intermetallic BaAlAu₂Ga [I4̄m2, tetragonal], same cell size and shape as BaMgAu₂Ga
functional: DFT (r2SCAN)
calculated E_g: 0.00 eV

RbK3Cu4O4 [Imm2]
functional: DFT (PBEsol)
polycrystalline shear wave velocity: 1.494 km s⁻¹
elastic Debye temperature θ_D: 180.2 K

Ti6O [P-31m], +2% biaxial strain in the (11-20) plane, other dimensions held
functional: DFT (PBEsol)
remark: without LO-TO splitting
highest optical phonon frequency at Γ: 495 cm-1

YMn₂Ga₂C (yttrium manganese gallium carbide) [P4/mmm, tetragonal]
functional: DFT (PBEsol)
density of electronic states g(E) within roughly 0.2 eV on either side of the Fermi level: 0.545 states/eV per atom
spin polarisation near the Fermi level: -20.09 %
highest spin magnetic moment among all atomic sites: 0.884 μ_B

Mg₃HgS₂SeTe [Cm, monoclinic]
functional: DFT (PBEsol)
remark: doubtful
directionally averaged hole effective mass (harmonic mean): 0.653 m_0

rhombohedral BiFeO₃ [R3c, rhombohedral], (0001) plane strained biaxially by -3%
functional: hybrid DFT (HSE06)
cell parameter a: 5.410 Å
lattice parameter c: 14.23 Å
density ρ: 8.640 g/cm3
mean nearest-neighbor separation: 1.992 Å
longest center-to-vertex distance in the O coordination polyhedron: 2.456 Å
lattice strain Δd/d_0 of the (0001) planes: 1.801 %
lab value: unstrained BiFeO3 (R3c): density = 8.37 g/cm³; unstrained BiFeO3 (rhombohedral perovskite, R3c): a = 5.581, c = 13.876 Å (powder, calcined at 800 C, multiphase sample, XRD Rietveld)

Ba₃Pb₂SnS₆ (barium lead tin sulfide) [C2, monoclinic]
functional: DFT (r2SCAN)
remark: doubtful
directionally averaged hole effective mass (harmonic mean): 1.020 m_0

ScGaAlN₃ (scandium gallium aluminum nitride) [P3m1, trigonal], (0001) plane strained biaxially by +1.5%
functional: DFT (r2SCAN)
cell parameter a: 3.072 Å
lattice parameter c: 7.309 Å
density ρ: 5.106 g/cm3
mean nearest-neighbor separation: 2.127 Å
shortest Al nearest-neighbour distance: 2.099 Å
longest center-to-vertex distance in the Al coordination polyhedron: 2.104 Å